Q: What does PET-MAD-S 1.6+D3(BJ) (machine-learned potential) give for Ga6AlInSe4S4 in Cm?
A: The shear modulus (Hill average) is 20.22 GPa, the Young's modulus (Hill average) is 50.85 GPa, the highest zone-centre vibration of the computed cell is 427.8 cm⁻¹, the energy of mixing from Ga3AlSe2S2 and Ga3InSe2S2 in the P3m1 structure is -5.445 meV/atom and the Poisson's ratio (Hill average) is 0.257.

Q: What does PET-OMAD-S (machine-learned potential) give for HfZr3Pt4Ga2Bi2 in C2?
A: The shear modulus (Hill average) is 59.46 GPa, the Young's modulus (Hill average) is 155.7 GPa, the highest zone-centre vibration of the computed cell is 226.9 cm⁻¹, the energy of mixing from Zr2Pt2GaBi and Hf2Pt2GaBi in the I-42d structure is -0.318 meV/atom, the Poisson's ratio (Hill average) is 0.309 and the longitudinal speed of sound in a polycrystal is 4.258 km/s.

Task: estimate the SevenNet-l3i5 (machine-learned potential) result for Fe5Pt3PdNi in P4mm.
Answer: shear modulus (Hill average) 38.87 GPa, Young's modulus (Hill average) 108.8 GPa, elastic constant C11 234.2 GPa, elastic constant C12 109.8 GPa, elastic constant C13 171.8 GPa and elastic constant C33 316.2 GPa

Q: What does MACE-MPA-0 (machine-learned potential) give for CoPt3Cu8Al2 in Pm?
A: The shear modulus (Hill average) is 58.62 GPa, the Young's modulus (Hill average) is 155.7 GPa, the highest zone-centre vibration of the computed cell is 380.2 cm⁻¹, the energy of mixing from Pt2Cu4Al and Co2Cu4Al in the R3m structure is 11.09 meV/atom, the Poisson's ratio (Hill average) is 0.328 and the longitudinal speed of sound in a polycrystal is 4.621 km/s.

Q: What does PET-OMat-S (machine-learned potential) give for V4Co5 in I4/mmm?
A: The shear modulus (Hill average) is 83.63 GPa, the Young's modulus (Hill average) is 222.1 GPa, the elastic constant C11 is 305.0 GPa, the elastic constant C12 is 165.6 GPa, the elastic constant C13 is 181.3 GPa and the elastic constant C33 is 272.6 GPa.

Q: What does SevenNet-0 (machine-learned potential) give for Al3GaSe2S2Te2 in P1?
A: The shear modulus (Hill average) is 13.26 GPa, the Young's modulus (Hill average) is 32.47 GPa, the highest zone-centre vibration of the computed cell is 405.5 cm⁻¹, the energy of mixing from Ga2SeSTe and Al2SeSTe in the Cc structure is 3.435 meV/atom, the Poisson's ratio (Hill average) is 0.224 and the longitudinal speed of sound in a polycrystal is 3.191 km/s.

Q: What does PET-MAD-S 1.6 (machine-learned potential) give for AlInGa6As2Sb6 in Cm?
A: The shear modulus (Hill average) is 29.37 GPa, the Young's modulus (Hill average) is 73.92 GPa, the highest zone-centre vibration of the computed cell is 320.4 cm⁻¹, the energy of mixing from InGa3AsSb3 and AlGa3AsSb3 in the P3m1 structure is 0.481 meV/atom, the Poisson's ratio (Hill average) is 0.259 and the Vickers hardness (empirical estimate) is 4.435 GPa.

Q: What does EAM (force field) give for Co3Pt3Ni in R3m?
A: The shear modulus (Hill average) is 62.92 GPa, the Young's modulus (Hill average) is 171.5 GPa, the elastic constant C11 is 310.5 GPa, the elastic constant C12 is 170.8 GPa, the elastic constant C13 is 149.4 GPa and the elastic constant C33 is 311.6 GPa.